## Tl3NSe2S (Cm)
DFT (PBE) results
mixing energy relative to Tl$_3$NSe$_3$ and Tl$_3$NS$_3$ in the R3m structure: -3.296 meV/atom